Computed values

orthorhombic In4IrEu in Cmcm by r²SCAN → electrons per atom (filled shells, In 5s) 1.1, band centre from the Fermi level (filled shells, In 5s) -5.53 eV, electrons per atom (filled shells, In 5p) 1.9, band centre from the Fermi level (filled shells, In 5p) -3.02 eV
orthorhombic Li2VO6P in Pna21 by r²SCAN → electrons per atom (filled shells, V 3d) 2.9, band centre from the valence band top (filled shells, V 3d) -2.78 eV, electrons per atom (filled shells, P 3p) 1.0, band centre from the valence band top (filled shells, P 3p) -4.93 eV, electrons per atom (filled shells, O 2p) 4.9, band centre from the valence band top (filled shells, O 2p) -2.33 eV